Simulation summary

* BaAu5Sn2 intermetallic in Immm, orthorhombic: DFT (r2SCAN) permittivity at 633 nm (ε1) -5.4, permittivity at 633 nm (ε2) 23
* barium strontium zinc silicide BaSrZn2Si2 in P-3m1, trigonal: DFT (r2SCAN) permittivity at 633 nm (ε1) 4.5, permittivity at 633 nm (ε2) 15
* MgZn intermetallic in Pnma, orthorhombic: DFT (r2SCAN) permittivity at 633 nm (ε1) -28, permittivity at 633 nm (ε2) 37
* Zr2AgIn intermetallic in I4/mmm, tetragonal: DFT (r2SCAN) permittivity at 633 nm (ε1) 1.2, permittivity at 633 nm (ε2) 14
* HfRh2Pd intermetallic in P4/mmm, tetragonal: DFT (r2SCAN) permittivity at 633 nm (ε1) 4.1, permittivity at 633 nm (ε2) 14
* Y2PCl2 in P-3m1, trigonal: r²SCAN+rVV10 permittivity at 633 nm (ε1) 5.0, permittivity at 633 nm (ε2) 0.29
* Y2ScGa6 intermetallic in P6/mmm, hexagonal: DFT (r2SCAN) permittivity at 633 nm (ε1) 6.2, permittivity at 633 nm (ε2) 16
* YSc2Ag2 intermetallic in Cmcm, orthorhombic: DFT (r2SCAN) permittivity at 633 nm (ε1) -2.9, permittivity at 633 nm (ε2) 10
* tantalum molybdenum silicide TaMoSi in P-62m, hexagonal: DFT (r2SCAN) permittivity at 633 nm (ε1) 18, permittivity at 633 nm (ε2) 31
* LaYRu2Si4 in Pm: DFT (r2SCAN) permittivity at 633 nm (ε1) 7.3, permittivity at 633 nm (ε2) 14
* Y8IrGa2 intermetallic in C2/m, monoclinic: DFT (r2SCAN) permittivity at 633 nm (ε1) -1.4, permittivity at 633 nm (ε2) 19
* Y6IrSe3S2 in C2/m: DFT (r2SCAN) permittivity at 633 nm (ε1) -0.28, permittivity at 633 nm (ε2) 5.2
* TiNbCrMn intermetallic in F-43m, cubic: DFT (r2SCAN) permittivity at 633 nm (ε1) 15, permittivity at 633 nm (ε2) 28
* La2MgAg3Zn4 in P-4m2: DFT (r2SCAN) permittivity at 633 nm (ε1) -7.7, permittivity at 633 nm (ε2) 13
* Sr2Ni3Ge5 in Ibam: DFT (r2SCAN) permittivity at 633 nm (ε1) -3.9, permittivity at 633 nm (ε2) 13
* SrMg4ZnIn2 in R-3m: DFT (r2SCAN) permittivity at 633 nm (ε1) -24, permittivity at 633 nm (ε2) 30
* iridium nickel germanide Ir2NiGe in Fmmm, orthorhombic: DFT (r2SCAN) permittivity at 633 nm (ε1) -3.3, permittivity at 633 nm (ε2) 28
* BaAuIn intermetallic in P-62m, hexagonal: DFT (r2SCAN) permittivity at 633 nm (ε1) -7.2, permittivity at 633 nm (ε2) 14
* La3ScIn4 intermetallic in P4/mmm, tetragonal: DFT (r2SCAN) permittivity at 633 nm (ε1) -2.3, permittivity at 633 nm (ε2) 22
* Cu5AlP in P4/mmm: DFT (r2SCAN) permittivity at 633 nm (ε1) -5.4, permittivity at 633 nm (ε2) 14
* LuAg2 in I4/mmm: DFT (r2SCAN) permittivity at 633 nm (ε1) 0.47, permittivity at 633 nm (ε2) 13
* Sc2CSb in R-3m, rhombohedral: DFT (r2SCAN) permittivity at 633 nm (ε1) -0.86, permittivity at 633 nm (ε2) 12
* Zr6RhTe2 in P-62m: DFT (r2SCAN) permittivity at 633 nm (ε1) 2.3, permittivity at 633 nm (ε2) 24
* scandium gallium phosphide Sc2GaP in Cmcm, orthorhombic: DFT (r2SCAN) permittivity at 633 nm (ε1) 7.5, permittivity at 633 nm (ε2) 19
* Mg3Ag3Ga8 intermetallic in Immm, orthorhombic: DFT (r2SCAN) permittivity at 633 nm (ε1) -13, permittivity at 633 nm (ε2) 43
* SrIn2Sn2 intermetallic in I4/mmm, tetragonal: DFT (r2SCAN) permittivity at 633 nm (ε1) 4.9, permittivity at 633 nm (ε2) 25
* barium gold gallium phosphide Ba2AuGaP in P2_1/m, monoclinic: r²SCAN+rVV10 permittivity at 633 nm (ε1) 5.3, permittivity at 633 nm (ε2) 6.3
* palladium gold selenide PdAuSe2 in R-3m, rhombohedral: DFT (r2SCAN) permittivity at 633 nm (ε1) 3.9, permittivity at 633 nm (ε2) 16
* SrPdPt2Ga2 intermetallic in P-3m1, trigonal: DFT (r2SCAN) permittivity at 633 nm (ε1) -2.0, permittivity at 633 nm (ε2) 9.3
* Sr2Rh4IrSn3 in P-4m2: DFT (r2SCAN) permittivity at 633 nm (ε1) -4.1, permittivity at 633 nm (ε2) 17
* strontium platinum silicide SrPt5Si3 in Cmcm, orthorhombic: DFT (r2SCAN) permittivity at 633 nm (ε1) 1.2, permittivity at 633 nm (ε2) 19
* titanium aluminum silicide Ti2AlSi2 in P4/mbm, tetragonal: DFT (r2SCAN) permittivity at 633 nm (ε1) 13, permittivity at 633 nm (ε2) 25